[PBE0-D3(BJ)/SMD//B3LYP-D4] HF-mediated Ga–As bond scission in the GaAs model cluster Ga(OH)₂(H₂O)-AsH₂ in water, etchant at 1 mol/L, no additional explicit waters, path with prior binding of the new group to the metal (remark: this method missed its lab check; in ωB97M-V/SMD it lies below a neighboring minimum, so is no barrier from that side; the vibrations don't confirm a saddle; includes the metal's uptake of water; the metal may hold too few waters): ΔG(TS3, Ga–As cleavage) vs. separated reactants at 25 °C = -6.7 kJ/mol
[HSE06 ΔSCF on r2SCAN+rVV10 geometries] bare (100)-oriented germanium surface with asymmetric dimers in a primitive (2×2) pattern, N atom (in C2H6N; bonded to 2 C, and to Ge of the surface) of the adsorbed product of the step SiH(NMe2)3 → SiH(NMe2)2* + NMe2*, adsorbate coverage of 0.78 per nm² (remark: not checked against measurements; the product may have lower forms): ΔBE(N 1s) vs. N bonded to 2 C and Si in SiH(NMe2)3(g) = -1.35 eV
[TASK] interstitial oxygen near the interfaces of a HfO₂/SiO₂ bilayer dielectric on Si(001), 2.0 Å into the amorphous SiO2 from interface 2, the first interface of SiO2 with HfO2, bonded to 2 Hf + 1 Si at charge -2 (remark: one site in one model; shallow levels aren't counted; the defect moves or rebonds away from this site): stable defect charge state q from VBM to CBM of Si = -2 e
[RPBE on rescaled rev-vdW-DF2 geometries] In-substituted hexagonal MoSi₂(101̄1) (one Mo site, 1.7 Å below the Si-terminated surface), In moves off-site on relaxation (remark: the same calculation in rev-vdW-DF2 missed its lab check on pure metals): substitution energy E_sub with InH₃ gas minus 3/2 H₂ as the In reservoir and solid Mo as the Mo reservoir = 0.10 eV, E_seg (vs. equivalent site 4.6 Å deep, negative when this site is preferred) = -2.86 eV
[LAK on r2SCAN geometries] a-GaZnO (Ga:Zn = 1:5), O atom (bonded to 4 Zn; 2.86 Å from the defect) at an O vacancy with one H 2.3 Å away (charge -1; as H on metal; the missing O was bonded to 2 Ga and 1 Zn; the metals nearest to the vacant site are Ga at 1.6 Å, Ga at 1.8 Å, Zn at 2.5 Å, Zn at 2.9 Å and Zn at 3.3 Å) (remark: such values missed their lab check; a learned potential made the glass; metals trap two of the electrons, and in HSE06 such forms are almost never as stable as charge +1; the sign means little, as η is near 1): ¹⁷O quadrupole coupling constant (C_Q) = 1.24 MHz
[r2SCAN-D4//ωB97X-D3(BJ)] gas-phase dissociation Cu(nacnac)(C2H4) → Cu(nacnac) + C2H4, nacnac: N,N'-dimethyl-2,4-pentanediiminato (remark: not checked against measurements): bond cleavage energy at 0 K = 1.70 eV
[DFT (PBEsol)] a 5-atom W cluster on bare β-Si3N4(0001), lowest form found, unreacted with the surface (remark: the same calculation in r2SCAN+rVV10 missed its lab check; an atom lies within the surface; the intact adatom is only metastable; the surface is metastable, as it has a lower form; the flat form isn't level): energy gain per atom on clustering of isolated adatoms (positive if clustering is favourable) = -0.03 eV, detachment energy of one atom to an isolated adatom = -0.36 eV
[r2SCAN on HSE06 geometries] 4H-silicon carbide (space group P6₃mc, No. 186), substitutional B on the Si site complexed with substitutional Be on the Si site (B_Si–Be_Si), 4H polytype, charge 0, spin 1/2, on the hexagonal site of Si and the hexagonal site of Si, about C1 symmetry, nucleus: Si with 4 C at 1.86 to 1.93 Å, 1.86 Å from the atom with the most spin (remark: the cell is far too small for this state; the isotropic part lacks core polarization): isotropic HFCC of ²⁹Si = 8.33 MHz, anisotropic HF interaction constant b for ²⁹Si (defined by A∥ = a + 2b) = -0.70 MHz
[r2SCAN meta-GGA] Ru substituting for Sc at the Σ3 (112)[1-10] symmetric tilt grain boundary in L12 Al3Sc, one solute atom per 1.64 nm² (remark: not checked against measurements; the host has moments that may be an artifact; the cut leaves faces that lie above the crystal's plain ones): ΔW_sep per solute atom (Rice-Wang), as-cleaved solute site, negative for embrittlement = 0.11 eV, ΔW_sep (solute at its as-cleaved surface site) = 0.01 J/m2, E(solute at its as-cleaved free-surface site) − E(solute substituted in bulk Al₃Sc) = -1.36 eV
[rev-vdW-DF2] SiCl adsorbed on the silicon-terminated (112) face of tetragonal WSi₂ already covered with 14.5 oxygen atoms per square nanometer, slab area 1.24 × 10⁻¹⁴ cm² per cell (remark: this method missed its lab check on clean surfaces; the surface itself rearranges; the layer rearranges into a higher form than its reference, and a lower one may exist; the layer has a lower arrangement that the search missed; may include a further rebuilding of the surface): ΔE_form with SiH₄, HCl and H₂ gases as the energy reference = -0.50 eV, change in adsorption energy relative to the clean surface (positive = weaker binding) = 0.63 eV
[optB88-vdW//rev-vdW-DF2] reaction Rh(acac)(cod)* → Rh(CH3C(O)CHC(CH2)O)(cod)* + H* on Rh(211) precovered with 5.6 Al per nm², 1.78 nm² cell, acac: acetylacetonate, cod: 1,5-cyclooctadiene (remark: the same calculation in rev-vdW-DF2 missed its lab check on clean surfaces' barriers): transition-state energy relative to the gas-phase reactant = -2.76 eV
[harmonic transition-state theory on rev-vdW-DF2] decomposition of RhCl(CO)₂* to Rh(CO)₂* + Cl* over Al/Rh-terminated RhAl(110) in the presence of coadsorbed C₂H₅ (4.0 nm⁻²), slab area 1.01 × 10⁻¹⁴ cm² per cell (remark: this method missed its lab check on clean surfaces' barriers; may be too fast, as any rise to the separated fragments isn't counted): log10 of the forward rate constant in s⁻¹ at 200 °C = 11.8, log10 of the forward rate constant in s⁻¹ at 300 °C = 12.0, log10 of the forward rate constant in s⁻¹ at 400 °C = 12.1, log10 of the reactive sticking coefficient at 300 °C, neglecting site blocking by the layer = 0.0
[HSE06 hybrid DFT] monoclinic zirconia, substitutional Ni on the Zr site (Ni_Zr), charge 0, spin 1, about C1 symmetry, nucleus: Ni with 6 O at 1.86 to 2.18 Å, part of the defect and with the most spin (remark: transition-metal guests' couplings missed their lab check; a lower, rearranged state exists; the orbital term is left out, and may be large): dipolar hyperfine parameter T for ⁶¹Ni (A∥ = A_iso + 2T) = -33.8 MHz
[harmonic transition-state theory on optB88-vdW//rev-vdW-DF2] reaction W(CH₃)₆* + H* → W(CH₃)₅* + CH₄* on the W(110) surface (remark: the same calculation in rev-vdW-DF2 missed its lab check on barriers; the path may rise further; a lower path, on which other bonds change too, may exist; only an estimate, as no saddle converged; further bonds break past the saddle): log10 k_fwd (s⁻¹ per site, unit coverages) at 200 °C = 9.1, log10 k_fwd (s⁻¹ per site, unit coverages) at 300 °C = 9.7, log10 k_fwd (s⁻¹ per site, unit coverages) at 400 °C = 10.1, log10 of the reverse rate constant in s⁻¹ at 300 °C, per site at unit coverages = -18.2
[transition-state theory with Eckart tunneling on PBE0-D3(BJ)//ωB97X-D3(BJ)] oxidative addition reaction CoCl₂ + H₂O → CoH(OH)Cl₂ in the gas phase (remark: the same calculation in ωB97M-V missed its lab check on rates; needs a change of spin, so may be far slower; may be far slower at low pressure; a path in another spin may be far faster): decadic logarithm of the limiting high-pressure rate coefficient k∞ (cm³ molecule⁻¹ s⁻¹) for reaction on the doublet surface at 100 °C = -49.2, decadic logarithm of the limiting high-pressure rate coefficient k∞ (cm³ molecule⁻¹ s⁻¹) for reaction on the doublet surface at 200 °C = -41.4, decadic logarithm of the limiting high-pressure rate coefficient k∞ (cm³ molecule⁻¹ s⁻¹) for reaction on the doublet surface at 300 °C = -36.3, decadic logarithm of the limiting high-pressure rate coefficient k∞ (cm³ molecule⁻¹ s⁻¹) for reaction on the doublet surface at 400 °C = -32.6
[LAK on r2SCAN geometries] a-GaZnO (Ga:Zn = 1:1), Ga atom (bonded to 5 O; 3.01 Å from the defect) at interstitial H (charge -1; as a hydroxyl; nearest metals Zn at 2.5 Å, Ga at 2.6 Å, Ga at 2.6 Å, Zn at 2.7 Å and Zn at 2.9 Å) (remark: such values missed their lab check; a learned potential made the glass; metals trap two of the electrons): ⁷¹Ga quadrupolar coupling constant C_Q = 18.7 MHz
[HSE06 hybrid DFT] cubic indium oxide, substitutional Os on the In site (Os_In), charge +2, spin 3/2, on the In site with 6 O at a mean 2.18 Å, about S6 symmetry, nucleus: O with 1 Os at 1.97 Å and 3 In at 2.24 to 2.33 Å, 1.97 Å from the atom with the most spin, mean of 6 alike: a_iso(¹⁷O) = -2.35 MHz, uniaxial hyperfine constant b of the oxygen-17 nucleus (A∥ = a + 2b) = 3.16 MHz, electric quadrupole interaction constant eQV_zz/h of O-17 = -3.63 MHz, electric field gradient asymmetry parameter = 0.38, integrated spin magnetization in the atom's Voronoi volume = 0.107 electrons, local s-channel spin population (PAW-sphere projection) = 0.001 electrons
[DD-r2SCAN + one-dimensional multiphonon theory with HSE06 coupling] c-silicon, Zn on a lattice site complexed with a Co interstitial (Zn_Si–Coᵢ), net magnetization 0 μB (q = +1), 1 μB (q = 0) (remark: may be a broken-symmetry spin state; the spin is unsure; the carrier changes its orbital on the way; from an extrapolated curve; such values missed their lab check badly, and real capture can be far faster): hole capture cross section by direct multiphonon emission at 300 K for the defect in charge state 0 = 2.4e-14 cm²
[HSE06 on r2SCAN geometries] amorphous multicomponent oxide with In, Ga and Zn cations in a mole ratio of 3:1:1, O atom (bonded to 3 In and 1 Ga at 1.83 to 2.29 Å), undefected host, quenched structure no. 8 (remark: such values missed their lab check; a learned potential made the glass): ¹⁷O quadrupole coupling constant (C_Q) = 2.34 MHz
[PBEsol on r2SCAN+rVV10 geometries] (P, Li) co-doped rutile TiO₂ with 3 P and 1 Li on Ti sites in 16 formula units, most stable ordering identified (P1), optimized at zero stress, undistorted rutile axes labeled so that a ≤ b (remark: not checked against measurements; the rutile cell can't hold a distortion that may lower it): average a-axis dynamical effective charge of phosphorus = 4.14 e, average Z*bb(P) = 4.23 e, mean P Born charge Z* parallel to the c axis = 4.93 e, average a-axis dynamical effective charge of oxygen = -2.39 e, average Z*bb(O) = -2.42 e, mean O Born charge Z* parallel to the c axis = -3.01 e
[rev-vdW-DF2] reaction Cu(hfac)(cod)* → Cu(hfac)* + cod* on Al/Cu-terminated θ-CuAl2(101), cod: 1,5-cyclooctadiene, hfac: hexafluoroacetylacetonate (remark: this method missed its lab check; it probably has a faster way to split): forward barrier Ea,fwd, referenced to the adsorbed reactant = 0.45 eV, transition-state energy relative to the gas-phase reactant = -1.98 eV
[LAK ΔSCF on r2SCAN geometries] a-InGaO (In:Ga = 1:1), metal with a share of the trapped electrons at an O vacancy holding one H (charge -1; with two electrons trapped on metals) (remark: not checked against measurements; a learned potential made the glass; without the cell's charged background, about 0.2 eV higher per unit of positive charge; some sites may ionize in a larger cell; some sites aren't minima in HSE06; some sites include a lasting rearrangement of the glass; most sites are probably less stable than at charge +1): minimum In 3d core-level shift (CLS) across 36 In sites, referenced to the mean In binding energy in the defect-free film = -1.10 eV, In 3d chemical shift with respect to the average In 3d binding energy in the defect-free film, highest of 36 sites where that atom is indium = 0.19 eV, In 3d ⟨ΔEb⟩ over the 3 sites with bonds to 2 O (zero at the mean In binding energy of the film without defects) = -0.66 eV, In 3d ⟨ΔEb⟩ over the 9 sites with bonds to 3 O (zero at the mean In binding energy of the film without defects) = -0.30 eV, In 3d ⟨ΔEb⟩ over the 13 sites with bonds to 4 O (zero at the mean In binding energy of the film without defects) = -0.54 eV, In 3d ⟨ΔEb⟩ over the 8 sites with bonds to 5 O (zero at the mean In binding energy of the film without defects) = -0.52 eV
[HSE06 on r2SCAN geometries] a-GaZnO (Ga:Zn = 2:1), O atom (bonded to 2 Ga and 1 Zn; 3.20 Å from the defect) at interstitial H (charge +1; as a hydroxyl; nearest metals Zn at 2.3 Å, Ga at 2.4 Å, Ga at 2.9 Å, Zn at 3.0 Å and Ga at 3.1 Å) (remark: such values missed their lab check; a learned potential made the glass; includes a lasting rearrangement of the glass): ¹⁷O quadrupole coupling constant (C_Q) = 5.47 MHz
[collision-limit rate theory on r2SCAN-D4//ωB97X-D3(BJ)] gas-phase ligand exchange between ScBr₃ and GeH₄ to form ScHBr₂ and GeH₃Br (remark: not checked against measurements; no saddle was found, and the real rate may be far lower): upper bound on log10 k_HPL at 100 °C (k in cm³/molecule/s) = -30.0, upper bound on log10 k_HPL at 200 °C (k in cm³/molecule/s) = -25.2, upper bound on log10 k_HPL at 300 °C (k in cm³/molecule/s) = -22.1, upper bound on log10 k_HPL at 400 °C (k in cm³/molecule/s) = -19.8
[r2SCAN meta-GGA] amorphous Ga₂O₃, Ga atom (bonded to 5 O at 1.84 to 2.09 Å), undefected host, quenched structure no. 6 (remark: such values missed their lab check; a learned potential made the glass): ⁷¹Ga quadrupolar coupling constant C_Q = 8.9 MHz, quadrupolar asymmetry parameter ηQ = 0.81
[transition-state theory on RPBE//r2SCAN+rVV10] clean Al-adatom-reconstructed AlN(0001)-2×2, reaction PH3(g) → PH2* + H* (dissociative adsorption; PH2 goes to the Al rest atom and H to the Al adatom) at an adatom and the nearest rest atom (bare Al and bare Al), simulation box cross-sectional area: 1.00 nm2 (remark: r2SCAN+rVV10 missed its lab check on barriers; a lower path may exist; one fragment hasn't reached its own site): common logarithm of the reaction rate in s⁻¹ per open site under 1 Torr of reactant gas at 1350 °C = 2.5, common logarithm of the reaction rate in s⁻¹ per open site under 1 Torr of reactant gas at 1600 °C = 2.6, common logarithm of the rate coefficient in s⁻¹ for reaction from the adsorbed state at T = 1100 °C = 11.2, common logarithm of the rate coefficient in s⁻¹ for reaction from the adsorbed state at T = 1350 °C = 11.5, common logarithm of the rate coefficient in s⁻¹ for reaction from the adsorbed state at T = 1600 °C = 11.8
[PBEsol on HSE06 geometries] MgO (space group Fm-3m), Na on Mg's site next to Na on Mg's site, charge 0, spin 1, about D2h symmetry, nucleus: Mg with 6 O at 2.07 to 2.19 Å, 2.19 Å from the atom with the most spin, mean of 4 alike (remark: HSE06, which gave the structure, may spread the hole too far; not a gapped ground state in this method; the isotropic part lacks core polarization): isotropic part of the ²⁵Mg hyperfine tensor = 1.02 MHz, anisotropic ²⁵Mg hyperfine coupling constant b (A∥ = a + 2b) = -0.07 MHz
[HSE06 on r2SCAN geometries] amorphous multicomponent oxide with In, Ga and Zn cations in a mole ratio of 10:1:1, O atom (bonded to 3 In at 2.02 to 2.18 Å), undefected host, quenched structure no. 5 (remark: such values missed their lab check; a learned potential made the glass): ¹⁷O quadrupole coupling constant (C_Q) = 2.54 MHz
[r2SCAN meta-GGA] zirconium at the coincidence-lattice interface of rhodium (111) with the nitrogen-terminated (111) face of TiN, on the most loosely packed Rh site, 1.00 nm²/solute, 16:13 matched surface cells, rotated 13.9°, TiN strained by -0.4%/-0.4% (remark: not checked against measurements; an idealized interface, with no sites tried inside the TiN): segregation energy from substitutional solution in bulk rhodium (negative when the solute is bound) = -0.09 eV
[HSE06-D3(BJ)//r2SCAN+rVV10] hydroxylated monoclinic HfO₂(1̄11), with 2.3 terminal OH and 2.3 bridging OH per nm², reaction O-H* + NbF5 → O-NbF4* + HF (first ligand exchange), simulation box cross-sectional area: 1.31 nm2 (remark: r2SCAN+rVV10 missed its lab check on barriers): ETS relative to the separated reactants = -2.50 eV, reverse energy barrier from the product state before desorption = 0.03 eV
[LAK on r2SCAN geometries] 4H-SiC (P63mc) doped with beryllium to 1.3×10²¹ cm⁻³ (2.78% of the carbon sites), charge-neutral periodic doping, quasicubic site bonded to 4 silicon atoms, cell fixed to the undoped r2SCAN lattice, dopant site symmetry 3m, no spin-orbit interaction (remark: not checked against measurements; another form is close in energy, and other methods may prefer it; the valence band edge is ill-defined): calculated mean energy of the lowest minority-spin Be p level in the gap (above the valence band edge) = 0.85 eV, calculated bottom of the lowest minority-spin Be p level in the gap (above the valence band edge) = 0.72 eV, calculated top of the lowest minority-spin Be p level in the gap (above the valence band edge) = 0.99 eV, filling of the lowest minority-spin Be p level in the gap = 96 %, share on Be of the lowest minority-spin Be p level in the gap = 28 %
[r2SCAN meta-GGA] Al on Si's site with added H near the interface of nitrided SiO2 on 4H-SiC(11-20), 2.1 Å deep in the 4H-SiC, measured from interface 1 (remark: one site in one model; the passivant doesn't stay bonded at the defect; its depth differs with its charge; not checked against measurements): energy gain on capture of a free H atom (positive if bound) without change of the charge state -1 = -0.14 eV